DFT results

## Ta2WB6 (R-3m)
LDA (VWN) results
remark: doubtful: it includes the strain energy of another functional's geometry
energy of mixing from TaB2 and WB2 in the P6/mmm structure: 7.936 meV/atom